crystal & symmetry & case & method & remark & result \\
\hline
Sb2SeTe2 & - & sheet, -0.75% uniaxial strain along a shortest lattice vector & DFT-r2SCAN & - & hole effective mass m_h* harmonically averaged over directions 0.283 mₑ; elastic strain energy 0.339 meV atom⁻¹; uniaxial stress (tension positive) -0.465 N/m \\
monoclinic Li2ZrO3 & C2/c & -1.5% biaxial strain in the (001) plane & DFT-PBE & doubtful & hole effective mass m_h* harmonically averaged over directions 1.474 mₑ \\
GaVO4 & I-4m2 & - & DFT-PBE & - & hole effective mass m_h* harmonically averaged over directions 5.601 mₑ \\
ordered AlAs0.25Sb0.75 & Amm2 & - & DFT-r2SCAN & - & hole effective mass m_h* harmonically averaged over directions 0.216 mₑ \\
YGa2AlP4 & Pm & - & DFT-PBEsol & - & hole effective mass m_h* harmonically averaged over directions 0.957 mₑ \\
ScAgZr2O6 & I-42m & at the lattice parameters of ScAgTi2O6 & DFT-PBEsol & doubtful & hole effective mass m_h* harmonically averaged over directions 1.691 mₑ \\
SnGe2S3 & Cm & - & optB86b-vdW & doubtful: the gap is so narrow that the bands may be inverted & hole effective mass m_h* harmonically averaged over directions 0.398 mₑ \\
LaYO3 & P3m1 & -1.2% biaxial strain in the (0001) plane & DFT-PBE & doubtful & hole effective mass m_h* harmonically averaged over directions 1.167 mₑ \\
BaZnPF & P4/nmm & - & PBE+D3 & - & hole effective mass m_h* harmonically averaged over directions 0.476 mₑ \\
Cs2ZrBr3I3 & R3m & - & TPSS & - & hole effective mass m_h* harmonically averaged over directions 0.815 mₑ \\
Ba3Ti2PbO9 & Cmmm & - & DFT-PBE & doubtful & hole effective mass m_h* harmonically averaged over directions 1.432 mₑ \\
h-BN & - & under biaxial strain of -3% in the (0001) plane & GFN1-xTB (tight binding) & doubtful & hole effective mass m_h* harmonically averaged over directions 1.181 mₑ \\
In5AlAs6 & P-4m2 & under 6 GPa & AM05 & - & hole effective mass m_h* harmonically averaged over directions 0.085 mₑ \\
HfGeO4 & Pmn21 & - & LDA+U & - & hole effective mass m_h* harmonically averaged over directions 1.702 mₑ \\
InAlO3 & I4/mcm & - & DFT-r2SCAN & doubtful & hole effective mass m_h* harmonically averaged over directions 2.213 mₑ \\
Cd2As2O7 & C2/m & at the lattice parameters of Zn2As2O7 & DFT-PBEsol & - & hole effective mass m_h* harmonically averaged over directions 1.512 mₑ \\